Calculated properties

With HSE06, we obtain for Sn2HgMgAs3P [P1] a ΔE_mix vs. I-4 MgHgSn2As4 and I-4 MgHgSn2P4 of 2.075 meV per atom.